{"formula": "OSG network (SiCOH) of composition Si32C16O48H32 whose bridging units are 25% CH2", "case": "one N2 molecule, at rest in the lowest-energy site of one cell, centered 3.25 Å from the nearest atom of the pristine glass, shortest contact N–H 2.98 Å", "xc": "r²SCAN+rVV10", "remark": "the glass is a bond-switching model", "harmonic wavenumber ν̃ of the highest-frequency guest mode in a rigid glass matrix [1/cm]": 2490, "2nd highest harmonic eigenfrequency of the guest with the glass immobilised [1/cm]": 60, "3rd highest harmonic frequency of the guest (host atoms fixed) [1/cm]": 40, "harmonic vibrational frequency of the guest's 4th highest mode with the glass atoms frozen [1/cm]": 30}
{"formula": "amorphous indium gallium zinc oxide with an atomic ratio of In:Ga:Zn = 1:3:6", "case": "Zn atom (bonded to 4 O at 1.93 to 2.07 Å), defect-free, melt-quenched sample 1", "xc": "r²SCAN", "remark": "such values missed their lab check; a learned potential made the glass", "⁶⁷Zn C_Q [MHz]": -17.5, "EFG tensor asymmetry": 0.47}
{"formula": "reaction SiCl* + H* → HCl* + Si* on Ru/Si-terminated CsCl-type RuSi(110)", "xc": "optB88-vdW//rev-vdW-DF2", "remark": "the same calculation in rev-vdW-DF2 missed its lab check", "activation barrier from reactants adsorbed at infinite separation [eV]": 1.54}
{"formula": "Rh", "sg": "Fm-3m, No. 225", "case": "(111) cleavage through a layer of substitutional Ge on Rh sites, 1 Ge per 4 primitive in-plane unit cells (planar density 4.0 × 10¹⁴ cm⁻²), electrically neutral cell, cleaved between layers initially 2.19 Å apart, Ge on the relaxed fracture surface", "xc": "r²SCAN", "QTAIM atomic charge q(Ge) [e]": 0.35, "closest Ge-Rh contact [Å]": 2.671, "Ge height above the topmost host atom [Å]": 0.06}
{"formula": "c-C(CHCH2)CHCHCHCHCH/Mo(111)", "xc": "optB88-vdW//rev-vdW-DF2", "remark": "the same calculation in rev-vdW-DF2 missed its lab check", "surface binding energy of the adsorbate, Eb (negative if bound) [eV]": -2.96, "energy of formation from CH4(g) and H2(g) [eV]": 5.82}
{"formula": "bilayer of a-Al2O3 on top of a-InGaZnO4", "case": "O atom (bonded to 3 Al at 1.77 to 1.87 Å; 4.3 Å from the defect's centre; 4.6 Å into the amorphous Al2O3 from the interface) at an O vacancy (charge 0; 0.4 Å into the amorphous Al2O3 from the interface) in a stack", "xc": "HSE06 ΔSCF", "remark": "atoms' shifts narrowly missed their lab check; one small model of the interface; includes a wider rearrangement of the stack", "defect-induced shift in the O 1s binding energy of the same atom [eV]": -0.11}
{"formula": "the aqueous cleavage of the Si-O bond of Si(OH)3-OGa(OH)2(H2O) (a cluster model of a silicate of Ga) by HF with H3O⁺", "case": "3 further explicit waters, etchant at 1 mol/L, its parts already together, an alternative to the lowest path found, associative path", "xc": "r²SCAN-D4/SMD//B3LYP-D4", "remark": "this method missed its lab check; the metal has fewer neighbors than in many solids, so may react far more easily than its film; the metal may hold too few waters; forms with a further bridge, which can be much lower, were left out", "effective activation Gibbs energy at 25 °C (maximum rise above the lowest preceding minimum, reactants included) [kJ mol⁻¹]": 50.8}
{"formula": "clean (0001) facet of Ru", "case": "inhibitor layer of ethanol (bound by EtOH → C2H5O* + ½ H2), surface cell area 1.57 nm²", "xc": "optB88-vdW//r²SCAN+rVV10", "remark": "r2SCAN+rVV10 missed its lab check on layers' densities and losses", "reaction energy per newly adsorbed molecule as the surface density rises from 4.4 to 5.1 molecules/nm² [eV]": -0.45, "reaction energy per newly adsorbed molecule as the surface density rises from 5.1 to 5.7 molecules/nm² [eV]": -0.47, "reaction energy per newly adsorbed molecule as the surface density rises from 5.7 to 6.3 molecules/nm² [eV]": -0.23}
{"formula": "Cl-terminated Si(001)-(2×1)", "case": "reaction SiH2(g) + Cl* → SiH2Cl* (insertion in a surface bond) at a surface Ge atom next to Si, 2.36 nm² supercell", "xc": "transition-state theory on r²SCAN+rVV10", "remark": "not checked against measurements; a higher saddle may lie on the way; a lower path may exist; a structure isn't fully relaxed", "common logarithm of the barrier-crossing frequency per free site, in s⁻¹, from the gas at 1 Torr and 1000 °C": 4.4}
{"formula": "CH2C adsorbed on the Si-terminated Mo3Si(110) surface", "xc": "rev-vdW-DF2", "remark": "this method missed its lab check", "energy of formation from CH4(g) and H2(g) [eV]": 2.15}
{"formula": "am-Al2O3 with a surface OH concentration of 7.2 per nm²", "case": "F atom (in a molecule with no bond to the surface; bonded to C; one of 3 alike) of intact adsorbed CF3COOH, at a coverage of 0.90/nm²", "xc": "r²SCAN on r²SCAN+rVV10 geometries", "remark": "one small patch, and a learned potential made the glass; the surface is metastable, as it has a lower form; at best metastable, as a reacted form is lower", "net Bader charge of the fluorine atom in the ground state [e]": -0.66, "Bader charge of F with the core hole (hole charge included) [e]": 0.07, "ΔN_Bader of the adsorbate (core-hole state minus ground state, overestimates charge transfer)": 0.07, "max–min spread in initial-state F 1s chemical shifts among like atoms [eV]": 0.10}
{"formula": "the gas-phase dissociative ionization e⁻ + MnI(CO) → Mn(CO)⁺ + I + 2 e⁻", "xc": "ωB97M-V//ωB97X-D3(BJ)", "remark": "not checked against measurements", "minimum energy thermochemically required for the reaction at 0 K [eV]": 9.72}